Formula & Space group & Case & Theory & Remark & Result \\
\hline
LaYCu2S2Te2 & Pc, no. 7 & - & vdW-DF3-opt1 & - & CBM effective mass 0.35 m0 \\
SrMgPtGa2 & Imm2 & (100) surface, 6.5 Å film & HSE03 & - & calculated energy gap 0.00 eV \\
Sc4Pt3Ag & R-3m, no. 166 & - & r²SCAN & - & average DOS within approximately ±0.4 eV of the Fermi level 0.630 states/eV per atom \\
Ta5VCN5 & P3m1, no. 156 & neutral Va_V center, 48-site supercell & HISS & doubtful: the run may have ended in a false, metastable or unconverged electronic or spin state & total spin magnetic moment of the cell 1.515 μ_B; maximum spin magnetic moment on a single atom 0.837 μ_B \\
BiTeS(001) surface & C2/m, no. 12 & film thickness 16.9 Å & r²SCAN & - & VBM depth below vacuum 4.54 eV \\
Sr2Sn2Bi(110) surface & Cmmm, no. 65 & film thickness 13.1 Å & PET-OMAD-S (machine-learned potential) & - & surface energy 0.52 J/m^2 \\
Co2Ni2PdSi10 & Imm2 & - & revTPSS & doubtful: it includes the strain energy of another functional's geometry & excess enthalpy over a mechanical mixture of Immm Co2Ni3Si10 and Immm Co2Pd3Si10 9.324 meV atom⁻¹ \\
ordered Ba0.75Ca0.25Te & Cmmm, no. 65 & Sb_Te center (next to 5 Ba and 1 Ca), 1 out of 16 & PET-OMat-S (machine-learned potential) & - & energy of substitution 2.16 eV \\
Sc2AsSe & P4/mmm & neutral As-on-Sc antisite (next to 4 As and 2 Se), 32-atom cell, from the pure elements & GGA-PBEsol & - & formation energy 4.38 eV \\
Cd4Hg3Te7 & R3m, no. 160 & Mn_Cd center (site 3 of 4), 1 out of 12 & HSE & - & lattice constant a 8.031 Å; unit-cell edge length b 4.637 Å; lattice constant c 26.60 Å; avg. dopant–NN distance (4 neighbors) 2.774 Å; relative variation of the volume per atom -0.397 % \\
RbCdGeAs2(110) surface & P-1, no. 2 & film thickness 12.5 Å & HSE & - & surface energy 0.26 J/m^2 \\
In2TeSe & R-3m & Cl substituting for Se, 1 in 7 & HSE & - & average DOS within approximately ±0.4 eV of the Fermi level 0.405 states/eV per atom \\
In4NAs2Sb & R3m, no. 160 & neutral Sb_In center (next to 1 As and 3 N), 32-site supercell & r²SCAN+SOC & - & average DOS within approximately ±0.4 eV of the Fermi level 0.138 states/eV per atom \\
ordered In0.5Ga0.5As0.5P0.5 & P1, no. 1 & - & r²SCAN & - & bulk modulus B 64 GPa \\
TiW5Cu2 & P-4m2, no. 115 & - & r²SCAN & - & atomic volume 14.9 Å3/atom \\
Mg4Pd3 & R-3, no. 148 & neutral v_Mg center (next to 2 Mg and 6 Pd), supercell of 28 atoms, under palladium-rich conditions & r²SCAN & - & formation energy -0.91 eV \\